Relaxed structures from a DFT study of interstitial C at the coincidence interface of C54 TiSi2(001) with N-terminated TiN(111)

They can include metastable forms and reference structures, such as a clean host or a free molecule. Learned potentials proposed many of the starting structures, and made any amorphous part.

A slab (CN76Si80Ti97), relaxed in r2SCAN with the first 59 atoms held:
254
Lattice="11.873 4.1324 0 2.3153 12.3972 0 0 0 33.91" pbc="T T F"
Ti 6.746 12.921 12.448
Ti 1.578 0.713 12.522
Ti 6.043 2.951 12.542
Ti 7.681 5.336 12.515
Ti 4.798 5.538 12.549
Ti 12.162 7.48 12.549
Ti 9.275 7.725 12.517
Ti 6.421 7.929 12.505
Ti 3.5 8.15 12.505
Ti 7.993 10.312 12.549
Ti 5.175 10.5 12.481
Ti 3.167 3.127 12.57
Ti 10.599 5.1 12.567
Ti 1.856 5.755 12.616
Ti 10.864 10.109 12.579
Ti 2.295 10.737 12.608
Ti 12.488 12.507 12.615
Ti 9.603 12.75 12.583
Ti 11.27 15.127 12.567
N 4.554 2.164 13.589
N 1.678 2.338 13.645
N 10.671 6.753 13.614
N 7.794 7.007 13.595
N 2.052 7.411 13.627
N 6.182 4.607 13.705
N 6.521 9.55 13.667
N 10.901 11.841 13.749
N 5.36 12.186 13.702
N 9.073 4.479 13.825
N 9.327 9.389 13.814
N 3.772 9.729 13.78
N 8.017 12.063 13.768
N 2.46 12.357 13.805
N 9.78 14.42 13.758
N 12.162 9.112 13.855
N 12.675 14.261 13.866
N 3.288 4.793 14.218
N 4.884 7.175 14.187
Si 6.691 12.444 15.05
Si 4.202 8.616 15.145
Ti 4.228 11.303 15.128
Ti 9.151 11.1 15.164
Ti 4.386 2.995 15.349
Si 9.044 5.598 15.298
Si 4.327 5.831 15.348
Ti 6.818 7.095 15.321
Ti 11.35 15.359 15.311
Si 1.913 1.937 15.376
Si 6.701 4.378 15.406
Ti 11.506 7.205 15.37
Si 9.211 8.439 15.38
Si 6.61 9.917 15.395
Si 11.436 12.152 15.444
Si 13.279 13.705 15.445
Si 9.079 14.273 15.39
Si 11.72 4.642 15.452
Ti 1.909 7.104 15.523
Si 11.635 9.757 15.483
Si 2.072 4.324 15.581
C 2.243 10.742 6.214
N 3.376 9.975 6.418
N 2.347 12.105 6.407
N 12.892 14.281 6.433
N 4.571 2.198 6.511
N 1.648 2.377 6.497
N 6.169 4.607 6.519
N 3.272 4.803 6.526
N 10.681 6.726 6.496
N 7.777 6.99 6.502
N 4.871 7.237 6.496
N 12.275 9.154 6.523
N 9.405 9.378 6.522
N 6.474 9.599 6.481
N 11.052 11.802 6.517
N 8.153 11.991 6.5
N 9.806 14.381 6.506
N 9.081 4.356 6.599
N 2.017 7.445 6.616
N 5.23 12.193 6.579
Ti 4.961 8.905 7.247
Ti 12.035 5.762 7.268
Ti 6.265 6.287 7.343
Ti 7.884 8.663 7.334
Ti 9.534 11.051 7.347
Ti 6.67 11.266 7.349
Ti 11.174 13.459 7.302
Ti 8.277 13.657 7.342
Ti 3.08 1.498 7.363
Ti 7.514 3.666 7.378
Ti 4.664 3.869 7.354
Ti 1.768 4.056 7.359
Ti 9.14 6.066 7.368
Ti 3.401 6.44 7.39
Ti 10.776 8.408 7.351
Ti 12.376 10.788 7.402
Ti 3.881 11.542 7.626
Ti 2.119 8.935 7.666
Ti 12.629 15.907 7.653
N 1.54 0.748 8.848
N 6.072 2.93 8.848
N 12.162 7.475 8.829
N 9.278 7.705 8.848
N 6.376 7.931 8.818
N 8.023 10.326 8.835
N 5.127 10.522 8.833
N 9.67 12.72 8.835
N 3.169 3.137 8.851
N 10.576 5.1 8.857
N 7.671 5.322 8.865
N 4.774 5.539 8.865
N 1.899 5.735 8.89
N 3.524 8.145 8.864
N 10.904 10.102 8.877
N 12.506 12.501 8.892
N 6.774 12.941 8.853
N 11.268 15.084 8.874
N 2.252 10.745 8.963
Ti 4.573 2.231 10.027
Ti 1.672 2.4 10.038
Ti 10.662 6.738 10.03
Ti 7.76 6.979 10.016
Ti 4.885 7.199 10.025
Ti 12.286 9.129 10.048
Ti 9.405 9.377 10.042
Ti 6.506 9.603 10.009
Ti 8.169 12.001 10.002
Ti 5.276 12.213 10.049
Ti 9.784 14.408 10.041
Ti 9.044 4.387 10.086
Ti 6.167 4.602 10.072
Ti 3.285 4.803 10.075
Ti 2.017 7.375 10.138
Ti 3.634 9.808 10.114
Ti 11.032 11.771 10.089
Ti 2.381 12.4 10.132
Ti 12.652 14.152 10.149
N 6.662 11.249 11.233
N 3.063 1.496 11.266
N 7.559 3.65 11.309
N 4.664 3.882 11.305
N 1.79 4.084 11.312
N 12.064 5.822 11.296
N 9.178 6.056 11.3
N 6.267 6.254 11.287
N 3.397 6.454 11.338
N 10.783 8.449 11.288
N 7.89 8.652 11.259
N 5.035 8.841 11.264
N 2.132 9.069 11.349
N 9.502 11.055 11.314
N 3.779 11.463 11.319
N 11.121 13.444 11.339
N 8.261 13.67 11.259
N 12.764 15.825 11.349
N 12.383 10.809 11.357
Ti 3.096 9.142 17.375
Ti 7.901 9.153 17.428
Si 3.059 11.847 17.444
Si 7.864 11.907 17.402
Ti 5.544 13.339 17.391
Ti 10.285 5.035 17.461
Ti 5.527 5.077 17.514
Si 3.235 6.416 17.536
Si 5.499 7.811 17.505
Si 10.285 10.534 17.512
Si 5.513 10.643 17.457
Ti 10.244 13.299 17.458
Si 12.647 14.771 17.521
Si 5.585 2.344 17.596
Si 0.863 2.352 17.589
Si 3.188 3.649 17.584
Si 7.851 3.644 17.567
Si 7.985 6.45 17.564
Si 10.255 7.731 17.559
Ti 12.715 9.176 17.662
Si 12.585 11.851 17.696
Si 7.964 10.561 19.541
Ti 0.792 0.863 19.602
Si 3.186 7.776 19.622
Si 7.88 7.785 19.637
Ti 5.539 9.218 19.632
Ti 10.323 9.165 19.632
Si 3.193 10.55 19.582
Si 5.465 11.927 19.56
Si 10.266 11.898 19.645
Ti 7.85 13.282 19.649
Si 3.209 2.285 19.718
Si 0.829 3.573 19.729
Si 5.449 3.636 19.728
Si 10.185 3.673 19.655
Ti 3.186 5.047 19.663
Ti 7.881 5.058 19.727
Si 10.333 6.421 19.652
Si 5.538 6.513 19.693
Ti 12.62 13.356 19.672
Si 10.227 14.718 19.696
Si 12.758 10.597 19.779
Si 2.141 8.648 21.627
Si 11.391 5.482 21.707
Si 11.558 8.604 21.697
Si 9.122 9.83 21.741
Ti 6.794 11.222 21.653
Si 4.277 12.537 21.676
Ti 13.773 15.336 21.742
Si 2.018 5.437 21.842
Si 6.638 5.844 21.84
Ti 9.11 7.097 21.792
Si 6.808 8.581 21.789
Si 4.354 9.985 21.811
Si 9.094 12.601 21.771
Si 6.515 13.74 21.818
Ti 6.66 3.018 21.923
Si 9.09 4.398 21.88
Si 4.356 4.589 21.903
Ti 11.498 11.25 21.886
Si 11.388 14.008 21.851
Ti 1.941 2.843 21.997
Ti 4.329 7.232 21.993
Si 11.292 7.05 23.477
Si 1.827 7.168 23.454
Si 4.274 2.856 23.564
Si 6.793 4.724 23.901
Si 9.18 8.556 23.883
Si 11.742 9.713 23.943
Si 1.98 9.758 23.852
Si 7.122 9.981 23.891
Ti 9.418 11.18 23.902
Ti 5.245 12.08 23.932
Si 9.199 13.747 23.86
Si 9.034 5.724 24.034
Ti 6.798 7.335 24.029
Ti 11.311 15.392 24.042
Si 4.88 9.22 24.063
Si 11.57 12.787 24.077
Si 13.841 16.305 24.086
Ti 2.848 4.917 24.253
Si 1.557 2.7 24.663
Ti 3.235 7.842 25.392
Si 7.489 12.856 25.435
Ti 5.935 3.073 25.485
Si 5.066 5.685 25.457
Si 3.57 10.442 25.638
Si 1.104 0.514 25.817
Ti 11.043 8.152 25.788
Ti 10.347 4.887 26.136
Si 8.291 8.259 26.094
Ti 10.13 13.073 26.133
Ti 12.856 14.376 26.11
Ti 7.61 5.577 26.159
Si 10.781 10.55 26.342
Si 8.419 10.786 26.359
Si 12.647 11.966 26.423
Si 8.354 3.183 26.648
Si 9.562 6.86 27.412

A slab (CN76Si80Ti97), relaxed in r2SCAN with the first 59 atoms held:
254
Lattice="11.873 4.1324 0 2.3153 12.3972 0 0 0 33.91" pbc="T T F"
Ti 6.746 12.921 12.448
Ti 1.578 0.713 12.522
Ti 6.043 2.951 12.542
Ti 7.681 5.336 12.515
Ti 4.798 5.538 12.549
Ti 12.162 7.48 12.549
Ti 9.275 7.725 12.517
Ti 6.421 7.929 12.505
Ti 3.5 8.15 12.505
Ti 7.993 10.312 12.549
Ti 5.175 10.5 12.481
Ti 3.167 3.127 12.57
Ti 10.599 5.1 12.567
Ti 1.856 5.755 12.616
Ti 10.864 10.109 12.579
Ti 2.295 10.737 12.608
Ti 12.488 12.507 12.615
Ti 9.603 12.75 12.583
Ti 11.27 15.127 12.567
N 4.554 2.164 13.589
N 1.678 2.338 13.645
N 10.671 6.753 13.614
N 7.794 7.007 13.595
N 2.052 7.411 13.627
N 6.182 4.607 13.705
N 6.521 9.55 13.667
N 10.901 11.841 13.749
N 5.36 12.186 13.702
N 9.073 4.479 13.825
N 9.327 9.389 13.814
N 3.772 9.729 13.78
N 8.017 12.063 13.768
N 2.46 12.357 13.805
N 9.78 14.42 13.758
N 12.162 9.112 13.855
N 12.675 14.261 13.866
N 3.288 4.793 14.218
N 4.884 7.175 14.187
Si 6.691 12.444 15.05
Si 4.202 8.616 15.145
Ti 4.228 11.303 15.128
Ti 9.151 11.1 15.164
Ti 4.386 2.995 15.349
Si 9.044 5.598 15.298
Si 4.327 5.831 15.348
Ti 6.818 7.095 15.321
Ti 11.35 15.359 15.311
Si 1.913 1.937 15.376
Si 6.701 4.378 15.406
Ti 11.506 7.205 15.37
Si 9.211 8.439 15.38
Si 6.61 9.917 15.395
Si 11.436 12.152 15.444
Si 13.279 13.705 15.445
Si 9.079 14.273 15.39
Si 11.72 4.642 15.452
Ti 1.909 7.104 15.523
Si 11.635 9.757 15.483
Si 2.072 4.324 15.581
C 6.757 12.938 6.205
N 4.542 1.901 6.414
N 7.887 12.168 6.408
N 5.529 12.342 6.407
N 9.075 4.364 6.519
N 6.153 4.546 6.5
N 3.305 4.772 6.506
N 10.671 6.788 6.519
N 7.776 6.973 6.51
N 4.898 7.185 6.505
N 2.02 7.419 6.543
N 12.276 9.178 6.527
N 9.384 9.42 6.498
N 3.663 9.843 6.496
N 10.982 11.778 6.514
N 2.425 12.426 6.5
N 12.648 14.16 6.523
N 1.698 2.412 6.594
N 6.523 9.618 6.58
N 9.743 14.364 6.601
Ti 4.661 3.816 7.277
Ti 9.168 6.039 7.347
Ti 6.269 6.234 7.342
Ti 9.465 11.081 7.26
Ti 3.811 11.502 7.26
Ti 7.582 3.674 7.377
Ti 1.765 4.119 7.387
Ti 12.014 5.838 7.377
Ti 3.396 6.459 7.36
Ti 10.77 8.458 7.358
Ti 7.909 8.613 7.364
Ti 5.002 8.83 7.36
Ti 2.158 9.091 7.368
Ti 12.38 10.841 7.381
Ti 11.174 13.438 7.395
Ti 12.781 15.825 7.357
Ti 2.934 1.566 7.633
Ti 6.627 11.112 7.617
Ti 8.391 13.722 7.642
N 4.787 5.506 8.837
N 8.034 10.335 8.843
N 5.128 10.55 8.836
N 2.282 10.759 8.837
N 1.565 0.739 8.853
N 6.051 2.928 8.854
N 3.187 3.152 8.853
N 10.572 5.105 8.857
N 7.685 5.3 8.851
N 1.9 5.748 8.87
N 12.156 7.514 8.87
N 9.275 7.72 8.852
N 6.396 7.9 8.853
N 3.528 8.133 8.851
N 10.88 10.124 8.86
N 12.514 12.502 8.876
N 9.639 12.704 8.867
N 6.759 12.94 8.949
N 11.284 15.107 8.885
Ti 9.081 4.37 10.044
Ti 10.669 6.773 10.043
Ti 7.775 6.956 10.03
Ti 4.893 7.163 10.014
Ti 9.392 9.388 10.03
Ti 3.655 9.805 10.034
Ti 4.562 2.229 10.099
Ti 1.652 2.449 10.092
Ti 6.178 4.577 10.063
Ti 3.283 4.801 10.065
Ti 2.024 7.403 10.097
Ti 12.272 9.174 10.059
Ti 6.513 9.559 10.064
Ti 11.017 11.784 10.084
Ti 8.145 11.991 10.092
Ti 5.252 12.202 10.074
Ti 2.396 12.42 10.055
Ti 12.671 14.163 10.057
Ti 9.794 14.404 10.094
N 3.048 1.495 11.281
N 7.581 3.661 11.309
N 4.664 3.893 11.318
N 1.784 4.105 11.326
N 12.056 5.816 11.297
N 9.188 6.042 11.291
N 6.272 6.246 11.287
N 3.396 6.465 11.32
N 10.781 8.454 11.292
N 7.895 8.641 11.273
N 5.019 8.828 11.263
N 2.138 9.078 11.319
N 12.389 10.833 11.345
N 9.508 11.055 11.33
N 6.643 11.237 11.253
N 3.763 11.454 11.305
N 11.149 13.453 11.337
N 8.27 13.676 11.288
N 12.777 15.822 11.321
Ti 3.096 9.143 17.375
Ti 7.9 9.152 17.428
Si 3.057 11.847 17.445
Si 7.863 11.905 17.403
Ti 5.544 13.339 17.391
Ti 10.284 5.034 17.461
Ti 5.527 5.077 17.513
Si 3.235 6.416 17.536
Si 5.498 7.811 17.505
Si 10.284 10.533 17.512
Si 5.513 10.644 17.457
Ti 10.243 13.298 17.457
Si 12.648 14.77 17.521
Si 5.585 2.344 17.596
Si 0.864 2.353 17.589
Si 3.189 3.65 17.584
Si 7.85 3.643 17.566
Si 7.985 6.45 17.564
Si 10.253 7.731 17.559
Ti 12.716 9.177 17.662
Si 12.586 11.852 17.696
Si 7.966 10.561 19.541
Ti 0.792 0.863 19.602
Si 3.186 7.776 19.623
Si 7.88 7.785 19.637
Ti 5.539 9.218 19.631
Ti 10.324 9.165 19.632
Si 3.193 10.55 19.583
Si 5.465 11.928 19.559
Si 10.265 11.897 19.645
Ti 7.85 13.282 19.649
Si 3.21 2.285 19.718
Si 0.83 3.573 19.729
Si 5.449 3.635 19.728
Si 10.184 3.673 19.656
Ti 3.187 5.047 19.663
Ti 7.881 5.057 19.726
Si 10.332 6.421 19.652
Si 5.539 6.513 19.692
Ti 12.62 13.356 19.672
Si 10.227 14.717 19.695
Si 12.759 10.597 19.779
Si 2.142 8.649 21.628
Si 11.39 5.482 21.707
Si 11.56 8.605 21.697
Si 9.122 9.829 21.741
Ti 6.794 11.222 21.652
Si 4.277 12.538 21.675
Ti 13.774 15.336 21.743
Si 2.019 5.437 21.843
Si 6.638 5.844 21.84
Ti 9.11 7.097 21.793
Si 6.808 8.581 21.789
Si 4.355 9.984 21.812
Si 9.094 12.601 21.771
Si 6.515 13.738 21.819
Ti 6.661 3.018 21.923
Si 9.089 4.398 21.88
Si 4.358 4.588 21.902
Ti 11.498 11.25 21.886
Si 11.389 14.008 21.851
Ti 1.941 2.843 21.997
Ti 4.329 7.231 21.992
Si 11.29 7.051 23.476
Si 1.827 7.167 23.454
Si 4.276 2.856 23.563
Si 6.794 4.723 23.901
Si 9.179 8.556 23.883
Si 11.742 9.713 23.943
Si 1.978 9.759 23.853
Si 7.12 9.982 23.89
Ti 9.418 11.18 23.903
Ti 5.244 12.075 23.929
Si 9.197 13.747 23.86
Si 9.035 5.724 24.034
Ti 6.798 7.334 24.028
Ti 11.31 15.392 24.041
Si 4.88 9.218 24.063
Si 11.571 12.787 24.078
Si 13.838 16.307 24.085
Ti 2.846 4.915 24.254
Si 1.55 2.697 24.664
Ti 3.235 7.84 25.392
Si 7.489 12.855 25.436
Ti 5.934 3.074 25.486
Si 5.065 5.683 25.455
Si 3.569 10.438 25.638
Si 1.101 0.509 25.818
Ti 11.04 8.152 25.787
Ti 10.345 4.888 26.137
Si 8.29 8.259 26.094
Ti 10.13 13.073 26.133
Ti 12.856 14.378 26.113
Ti 7.609 5.578 26.16
Si 10.782 10.55 26.341
Si 8.421 10.786 26.361
Si 12.646 11.966 26.421
Si 8.352 3.183 26.648
Si 9.56 6.861 27.414

A slab (CN76Si80Ti97), relaxed in r2SCAN with the first 59 atoms held:
254
Lattice="11.873 4.1324 0 2.3153 12.3972 0 0 0 33.91" pbc="T T F"
Ti 6.746 12.921 12.448
Ti 1.578 0.713 12.522
Ti 6.043 2.951 12.542
Ti 7.681 5.336 12.515
Ti 4.798 5.538 12.549
Ti 12.162 7.48 12.549
Ti 9.275 7.725 12.517
Ti 6.421 7.929 12.505
Ti 3.5 8.15 12.505
Ti 7.993 10.312 12.549
Ti 5.175 10.5 12.481
Ti 3.167 3.127 12.57
Ti 10.599 5.1 12.567
Ti 1.856 5.755 12.616
Ti 10.864 10.109 12.579
Ti 2.295 10.737 12.608
Ti 12.488 12.507 12.615
Ti 9.603 12.75 12.583
Ti 11.27 15.127 12.567
N 4.554 2.164 13.589
N 1.678 2.338 13.645
N 10.671 6.753 13.614
N 7.794 7.007 13.595
N 2.052 7.411 13.627
N 6.182 4.607 13.705
N 6.521 9.55 13.667
N 10.901 11.841 13.749
N 5.36 12.186 13.702
N 9.073 4.479 13.825
N 9.327 9.389 13.814
N 3.772 9.729 13.78
N 8.017 12.063 13.768
N 2.46 12.357 13.805
N 9.78 14.42 13.758
N 12.162 9.112 13.855
N 12.675 14.261 13.866
N 3.288 4.793 14.218
N 4.884 7.175 14.187
Si 6.691 12.444 15.05
Si 4.202 8.616 15.145
Ti 4.228 11.303 15.128
Ti 9.151 11.1 15.164
Ti 4.386 2.995 15.349
Si 9.044 5.598 15.298
Si 4.327 5.831 15.348
Ti 6.818 7.095 15.321
Ti 11.35 15.359 15.311
Si 1.913 1.937 15.376
Si 6.701 4.378 15.406
Ti 11.506 7.205 15.37
Si 9.211 8.439 15.38
Si 6.61 9.917 15.395
Si 11.436 12.152 15.444
Si 13.279 13.705 15.445
Si 9.079 14.273 15.39
Si 11.72 4.642 15.452
Ti 1.909 7.104 15.523
Si 11.635 9.757 15.483
Si 2.072 4.324 15.581
N 0.057 0.026 6.52
N 4.558 2.206 6.512
N 1.672 2.425 6.52
N 9.057 4.371 6.523
N 6.173 4.591 6.523
N 3.288 4.813 6.53
N 10.671 6.77 6.522
N 7.789 6.982 6.512
N 4.901 7.196 6.518
N 2.02 7.418 6.542
N 12.283 9.168 6.538
N 9.409 9.379 6.518
N 6.522 9.592 6.503
N 3.632 9.807 6.517
N 11.026 11.77 6.539
N 8.146 11.99 6.509
N 5.254 12.208 6.5
N 12.634 14.158 6.536
N 9.763 14.379 6.526
Ti 3.053 1.477 7.331
Ti 12.047 5.822 7.35
Ti 9.166 6.039 7.343
Ti 6.284 6.261 7.342
Ti 7.903 8.651 7.332
Ti 5.017 8.867 7.333
Ti 9.516 11.044 7.348
Ti 6.636 11.263 7.318
Ti 3.754 11.476 7.332
Ti 8.251 13.659 7.337
Ti 7.55 3.651 7.351
Ti 4.667 3.87 7.351
Ti 1.787 4.086 7.361
Ti 3.4 6.478 7.363
Ti 10.783 8.431 7.354
Ti 2.137 9.083 7.37
Ti 12.396 10.827 7.383
Ti 11.133 13.433 7.368
Ti 12.748 15.825 7.355
N 1.56 0.751 8.874
N 6.064 2.924 8.876
N 3.172 3.152 8.881
N 10.56 5.099 8.886
N 7.687 5.312 8.88
N 4.787 5.532 8.894
N 1.904 5.752 8.906
N 12.167 7.501 8.886
N 9.288 7.712 8.881
N 6.401 7.917 8.867
N 3.519 8.138 8.885
N 10.901 10.107 8.911
N 8.029 10.32 8.868
N 5.136 10.54 8.858
N 2.256 10.748 8.889
N 12.514 12.495 8.912
N 9.646 12.714 8.892
N 6.759 12.938 8.865
N 11.266 15.103 8.9
Ti 4.561 2.233 10.019
Ti 1.671 2.424 10.043
Ti 9.066 4.371 10.034
Ti 10.677 6.762 10.038
Ti 7.778 6.969 10.024
Ti 4.897 7.192 10.023
Ti 9.405 9.376 10.03
Ti 6.518 9.589 10.017
Ti 3.638 9.8 10.036
Ti 8.145 11.988 10.008
Ti 5.249 12.2 9.986
Ti 9.764 14.391 10.037
Ti 6.175 4.596 10.07
Ti 3.294 4.815 10.069
Ti 2.022 7.402 10.095
Ti 12.289 9.165 10.065
Ti 11.026 11.773 10.091
Ti 2.378 12.409 10.06
Ti 12.65 14.153 10.068
N 6.644 11.252 11.228
N 3.059 1.486 11.259
N 7.57 3.651 11.299
N 4.665 3.881 11.309
N 1.794 4.09 11.32
N 12.067 5.813 11.29
N 9.186 6.041 11.294
N 6.272 6.252 11.291
N 3.397 6.466 11.327
N 10.784 8.451 11.298
N 7.893 8.651 11.267
N 5.026 8.847 11.256
N 2.135 9.081 11.327
N 9.499 11.059 11.322
N 3.772 11.46 11.295
N 11.13 13.45 11.332
N 8.259 13.67 11.264
N 12.772 15.82 11.328
N 12.388 10.828 11.353
Ti 10.284 5.038 17.444
Ti 3.101 9.141 17.362
Ti 7.898 9.167 17.446
Si 3.077 11.863 17.439
Si 7.861 11.9 17.427
Ti 5.547 13.334 17.413
Ti 5.527 5.076 17.508
Si 3.233 6.411 17.533
Si 5.503 7.808 17.481
Si 10.285 10.537 17.53
Si 5.53 10.669 17.475
Ti 10.239 13.296 17.461
Si 12.646 14.766 17.508
Si 0.863 2.345 17.602
Si 5.585 2.342 17.595
Si 3.189 3.644 17.59
Si 7.85 3.645 17.561
Si 7.986 6.451 17.555
Si 10.259 7.751 17.558
Ti 12.715 9.173 17.659
Si 12.578 11.847 17.694
Si 3.214 10.555 19.528
Ti 0.837 0.844 19.62
Si 10.191 3.677 19.617
Si 10.334 6.419 19.619
Si 3.172 7.776 19.606
Si 7.88 7.782 19.631
Ti 5.543 9.187 19.602
Si 7.912 10.593 19.626
Si 5.489 11.909 19.644
Si 3.211 2.28 19.735
Si 0.831 3.582 19.735
Si 5.462 3.642 19.715
Ti 3.182 5.053 19.663
Ti 7.89 5.056 19.721
Si 5.542 6.507 19.686
Ti 10.304 9.166 19.66
Si 10.233 11.895 19.656
Ti 7.864 13.292 19.662
Ti 12.611 13.359 19.668
Si 10.227 14.721 19.695
Si 12.748 10.587 19.779
Si 11.398 5.496 21.645
Si 2.162 8.692 21.614
Si 11.577 8.584 21.715
Si 4.326 9.952 21.678
Ti 13.783 15.343 21.671
Si 9.135 4.361 21.844
Ti 9.122 7.109 21.758
Si 6.813 8.534 21.778
Si 9.081 9.843 21.765
Si 4.28 12.487 21.837
Si 9.076 12.592 21.803
Si 6.579 13.771 21.806
Ti 6.675 3.015 21.931
Si 4.358 4.606 21.866
Si 2.022 5.49 21.865
Si 6.643 5.82 21.851
Ti 6.699 11.178 21.916
Ti 11.505 11.265 21.868
Si 11.38 14.039 21.861
Ti 1.949 2.877 21.983
Ti 4.321 7.223 21.981
Si 1.854 7.3 23.442
Si 4.162 2.975 23.536
Si 11.377 6.925 23.509
Si 5.188 9.318 23.834
Si 2.677 12.397 23.796
Si 6.834 4.681 23.926
Si 9.07 5.742 23.907
Si 9.349 8.56 23.852
Si 11.86 9.734 23.914
Si 1.975 9.993 23.87
Ti 9.511 11.155 23.917
Si 9.253 13.748 23.878
Si 11.617 12.814 24.027
Ti 6.894 7.293 24.074
Ti 5.498 12.974 24.085
Ti 11.333 15.441 24.131
Ti 2.849 5.129 24.322
Si 7.399 9.934 24.455
Si 1.787 2.781 24.709
Ti 3.419 7.955 25.27
Ti 5.811 2.998 25.419
Si 5.239 5.679 25.485
Si 3.708 10.473 25.509
Si 7.684 12.838 25.555
Ti 10.761 5.213 25.73
Ti 11.377 8.124 25.789
Si 1.39 0.512 25.899
Si 8.808 7.547 25.898
Ti 10.227 12.85 26.105
Ti 7.948 5.23 26.179
Ti 12.84 14.38 26.191
C 9.512 3.746 26.274
Si 10.849 10.437 26.326
Si 12.775 11.871 26.289
Si 8.453 10.822 26.515
Si 10.349 15.185 26.788
Si 10.072 6.769 27.581
